the gas-phase dissociative electron attachment e⁻ + SnCl3(OCH2CF3) → SnCl3⁻ + OCH2CF3; r2SCAN-D4//ωB97X-D3(BJ) (remark: not checked against measurements); thermochemical reaction threshold ΔE(0 K) -1.07 eV
TiN(111) with 1 ML NH on the next N sites and adsorbed SiH₃(NiPr₂), molecular adsorption, coverage 1.08 nm⁻²; r2SCAN+rVV10 (remark: an idealized termination); E_def,surf 0.01 eV; energy cost of distorting the adsorbate from its free geometry to its adsorbed geometry 0.00 eV; adsorbate-slab interaction energy, excluding deformation energies -0.65 eV; nonlocal dispersion component of E_ads -0.49 eV
unsupported 7-cation-layer slab model of the (0001) surface of α-Al₂O₃ (corundum, R3̄c), indices w.r.t. 4.8×4.8×13.0 Å cell, 2×2 in-plane repeat, clean; r2SCAN+rVV10 (remark: not checked against measurements; the k-mesh can miss a band edge); ionization energy averaged over both surfaces 6.64 eV; E_ea averaged over the two sides 1.25 eV; calculated E_g (counting any surface states) 5.4 eV
La–Ti co-doped polar o-phase Hf₀.₅Zr₀.₅O₂ (Pca2_1) with La on 12.5% and Ti on 6.25% of cation sites, compensated by vacancies on 3.12% of O sites, zero pressure, single Hf₁₃Zr₁₃La₄Ti₂O₆₂ SQS realization, lowest switching path found with all atoms free to move independently, 32 f.u.; HSE06 on r2SCAN+rVV10 geometries (remark: not checked against measurements); ΔE_sw (switching barrier) 41.8 meV per formula unit
O vacancy with 2 Al in place of Hf and Zr beside it near the interface of orthorhombic Hf0.5Zr0.5O2(100) on amorphous SiO2, orthorhombic Hf₀.₅Zr₀.₅O₂ side, distance to interface 1 = 0.3 Å; DFT-HSE06 (remark: one site in one model; this method missed its lab check); thermodynamic transition level (+2/0) with respect to the valence band maximum of orthorhombic Hf₀.₅Zr₀.₅O₂ 1.53 eV; thermodynamic transition level (0/-2) with respect to the valence band maximum of orthorhombic Hf₀.₅Zr₀.₅O₂ 4.54 eV
[Ru(C₆H₄N₃)(H₂O)₅]⁺ in aqueous solution, octahedral, singlet, ligand bound by 1 ring N; ligand, in any protonation state: benzotriazole; ωB97M-V/SMD//B3LYP-D4 with no outer waters; energy of the highest occupied molecular orbital -7.783 eV; E_LUMO (possibly a diffuse state) 0.496 eV; ΔE_solv (continuum model) -314.8 kJ mol⁻¹; dipole moment (origin at the center of mass) 13.19 D
[WO(O₂)₂(H₂O)₂](aq) + H₂O₂(aq) = [WO(HO₂)(H₂O₂)(O₂)(OH)](aq) + H₂O, ligand, in any protonation state: peroxide; r2SCAN-D4/SMD//B3LYP-D4 with 12 explicit outer waters (remark: not checked against measurements, and ωB97M-V/SMD's mean absolute error on binding constants is 1.8 log units); log K_eq at 25 °C -4.4
Mo(CO)6 adsorbed on Mo(110), with half a layer of O in threefold hollows (2×1), coverage 0.89 per nm², intact; r2SCAN+rVV10 (remark: at best metastable, as a reacted form is lower in r2SCAN+rVV10); length of the shortest adsorbate-to-surface O-Mo bond 2.20 angstrom; length of the shortest adsorbate-to-surface C-Mo bond 2.02 angstrom; largest Mo-C bond length change upon adsorption 0.251 angstrom; largest C-O bond length change upon adsorption 0.149 angstrom
amorphous SiCN:H with a hydrogen content of 39 at.% (simulation cell Si₃₆N₂₂C₂₈H₅₄), reaction Si-H + HCl → Si-Cl + H2 of one molecule with one Si-H bond, at one 1.5 Å bond picked for a low product, with the attacked Si bonded to 1 H, 1 N and 2 C, and the leaving H to 1 Si; PBE0-D3(BJ) on r2SCAN+rVV10 geometries (remark: the glass is a bond-switching model); calculated Γ-point band gap of the cell before the molecule is introduced 5.49 eV; calculated supercell band gap at Γ with the unreacted molecule nearby 5.53 eV; calculated E_g (Γ point, TS) 4.62 eV; calculated band gap E_g of the simulation cell (Γ point, product) 5.56 eV
the fcc Ir(111) / 4 atomic planes of rock-salt TaN(001) / fcc Ir(111) junction, listed from the bottom up, matched at 15:10:15 surface cells, strained by up to 1.5%, each crystal's close-packed rows turned from the last one's by 4° then 4°, the two leads twinned; DFT-PBEsol (remark: the same calculation in r2SCAN missed its lab check; an idealized interface); adhesion energy per unit area at the upper Ir/TaN interface 4.04 J/m^2
NTa₂ (No. 162), Ti in solid solution, chemical potentials bounded by the elemental phases or spontaneous vacancy formation, competing compounds not considered; optB86b-vdW on r2SCAN geometries (remark: the same calculation in r2SCAN missed its lab check); Ta-rich equilibrium activation enthalpy of diffusion via V_Ta, with its most stable site as the zero of energy 6.09 eV; equilibrium activation energy for diffusion by the Ta vacancy mechanism, relative to its most stable site (N-rich limit) 4.54 eV
gas-phase dissociative ionization e⁻ + AlMe2(CF3) → AlMe(CF3) + CH3⁺ + 2 e⁻; B2GP-PLYP-D3(BJ)//ωB97X-D3(BJ) (remark: not checked against measurements); thermochemical reaction threshold ΔE(0 K) 13.27 eV
breakdown of Al(CH₃)₂Cl already adsorbed on copper (111) into Al(CH₃)Cl* and CH₃*; r2SCAN+rVV10//rev-vdW-DF2 (remark: this method puts whole depositions too far uphill); reaction energy with each species adsorbed separately 0.19 eV
dissociative electron attachment to gas-phase SiH₂(CO) yielding SiH(CO)⁻ + H; PBE0-D3(BJ)//ωB97X-D3(BJ) (remark: not checked against measurements); thermochemical reaction threshold ΔE(0 K) 1.35 eV
two-atom system of uncharged Ga and Lu in free space, lowest potential curve found, separated-atom asymptote set to zero; scalar-relativistic PBE0 (remark: not checked against measurements); energy relative to the separated atoms at R = 2.4 Å -1.259 eV
gaseous NiO(OH)⁻, triplet, anion of: hydroxooxonickel; PBE0-D3(BJ)//ωB97X-D3(BJ) (remark: the singlet is spin-contaminated, so the true gap is probably about twice this); ΔE_elec(singlet − triplet) 0.49 eV